Simulation summary

At the DFT-r2SCAN level, InZn2Ba3 in #123 shows an imaginary part of the interband dielectric function at 3 eV of 3.6 and an imaginary part of the interband dielectric function at 5 eV of 3.2.
According to DFT-r2SCAN, Ca2LaNi6Zn9 in P6/mmm has an imaginary part of the interband dielectric function at 0.5 eV of 83, an imaginary part of the interband dielectric function at 0.75 eV of 45, an imaginary part of the interband dielectric function at 1 eV of 29, an imaginary part of the interband dielectric function at 1.25 eV of 21, an imaginary part of the interband dielectric function at 1.5 eV of 17 and an imaginary part of the interband dielectric function at 2 eV of 17.
According to DFT-r2SCAN, Ga2InGe in #166 has an imaginary part of the interband dielectric function at 0.5 eV of 52, an imaginary part of the interband dielectric function at 0.75 eV of 36, an imaginary part of the interband dielectric function at 1 eV of 56, an imaginary part of the interband dielectric function at 1.25 eV of 67, an imaginary part of the interband dielectric function at 1.5 eV of 45 and an imaginary part of the interband dielectric function at 2 eV of 31.
At the DFT-r2SCAN level, GaAuSr in #187 shows an imaginary part of the interband dielectric function at 0.5 eV of 42, an imaginary part of the interband dielectric function at 0.75 eV of 18, an imaginary part of the interband dielectric function at 1 eV of 20, an imaginary part of the interband dielectric function at 1.25 eV of 15, an imaginary part of the interband dielectric function at 1.5 eV of 16 and an imaginary part of the interband dielectric function at 2 eV of 13.
At the DFT-r2SCAN level, KCo2S2 in I4/mmm shows an imaginary part of the interband dielectric function at 3 eV of 2.2 and an imaginary part of the interband dielectric function at 5 eV of 6.1.
According to DFT-r2SCAN, SnCu2Sr2 in #15 has an imaginary part of the interband dielectric function at 0.5 eV of 37, an imaginary part of the interband dielectric function at 0.75 eV of 44, an imaginary part of the interband dielectric function at 1 eV of 42, an imaginary part of the interband dielectric function at 1.25 eV of 33, an imaginary part of the interband dielectric function at 1.5 eV of 24 and an imaginary part of the interband dielectric function at 2 eV of 16.
At the r²SCAN+rVV10 level, ZrLaSb in #129 shows an imaginary part of the interband dielectric function at 3 eV of 12 and an imaginary part of the interband dielectric function at 5 eV of 7.9.
According to DFT-r2SCAN, Zn8Pd4Y in #139 has an imaginary part of the interband dielectric function at 3 eV of 8.0 and an imaginary part of the interband dielectric function at 5 eV of 6.1.
At the DFT-r2SCAN level, AuYCaSi3 in #69 shows an imaginary part of the interband dielectric function at 0.5 eV of 19, an imaginary part of the interband dielectric function at 0.75 eV of 16, an imaginary part of the interband dielectric function at 1 eV of 11, an imaginary part of the interband dielectric function at 1.25 eV of 8.4, an imaginary part of the interband dielectric function at 1.5 eV of 11 and an imaginary part of the interband dielectric function at 2 eV of 15.
According to DFT-r2SCAN, Pb3NiHo5 in #193 has an imaginary part of the interband dielectric function at 0.5 eV of 53, an imaginary part of the interband dielectric function at 0.75 eV of 38, an imaginary part of the interband dielectric function at 1 eV of 24, an imaginary part of the interband dielectric function at 1.25 eV of 19, an imaginary part of the interband dielectric function at 1.5 eV of 19 and an imaginary part of the interband dielectric function at 2 eV of 16.
According to DFT-r2SCAN, Al2Zr9Sc in #123 has an imaginary part of the interband dielectric function at 0.5 eV of 88, an imaginary part of the interband dielectric function at 0.75 eV of 71, an imaginary part of the interband dielectric function at 1 eV of 52, an imaginary part of the interband dielectric function at 1.25 eV of 43, an imaginary part of the interband dielectric function at 1.5 eV of 33 and an imaginary part of the interband dielectric function at 2 eV of 22.
At the DFT-r2SCAN level, SnAu3Ca2 in #25 shows an imaginary part of the interband dielectric function at 0.5 eV of 22, an imaginary part of the interband dielectric function at 0.75 eV of 19, an imaginary part of the interband dielectric function at 1 eV of 31, an imaginary part of the interband dielectric function at 1.25 eV of 30, an imaginary part of the interband dielectric function at 1.5 eV of 17 and an imaginary part of the interband dielectric function at 2 eV of 13.
At the DFT-r2SCAN level, PdY4Ge3 in #25 shows an imaginary part of the interband dielectric function at 0.5 eV of 49, an imaginary part of the interband dielectric function at 0.75 eV of 39, an imaginary part of the interband dielectric function at 1 eV of 27, an imaginary part of the interband dielectric function at 1.25 eV of 21, an imaginary part of the interband dielectric function at 1.5 eV of 18 and an imaginary part of the interband dielectric function at 2 eV of 15.
At the DFT-r2SCAN level, Au3Ca4As in #139 shows an imaginary part of the interband dielectric function at 0.5 eV of 25, an imaginary part of the interband dielectric function at 0.75 eV of 8.2, an imaginary part of the interband dielectric function at 1 eV of 6.8, an imaginary part of the interband dielectric function at 1.25 eV of 11, an imaginary part of the interband dielectric function at 1.5 eV of 16 and an imaginary part of the interband dielectric function at 2 eV of 22.
According to DFT-r2SCAN, CrMnIrSi in F-43m has an imaginary part of the interband dielectric function at 0.5 eV of 3.9, an imaginary part of the interband dielectric function at 0.75 eV of 5.3, an imaginary part of the interband dielectric function at 1 eV of 17, an imaginary part of the interband dielectric function at 1.25 eV of 27, an imaginary part of the interband dielectric function at 1.5 eV of 24 and an imaginary part of the interband dielectric function at 2 eV of 17.
At the DFT-r2SCAN level, Sn3Pt4Ba2As in #115 shows an imaginary part of the interband dielectric function at 0.5 eV of 79, an imaginary part of the interband dielectric function at 0.75 eV of 38, an imaginary part of the interband dielectric function at 1 eV of 26, an imaginary part of the interband dielectric function at 1.25 eV of 34, an imaginary part of the interband dielectric function at 1.5 eV of 23 and an imaginary part of the interband dielectric function at 2 eV of 12.